Simulation summary

clean Ge(100)-p(2×2) surface with asymmetric dimers, surface Ge atom (bonded to 3 Ge, and to Ti of the adsorbate; 0.3 Å below the adsorbate-free surface's top heavy atom) beside the adsorbed product of the step Ti(NMe2)4 → Ti(NMe2)3* + NMe2*, adsorbed at an areal density of 0.78/nm² by r2SCAN+rVV10 (remark: the product may have lower forms) → shortest Ge–Ge bond length 2.47 Å, length of the longest germanium–germanium bond 2.50 Å, bond length between surface Ge and adsorbate Ti 2.59 Å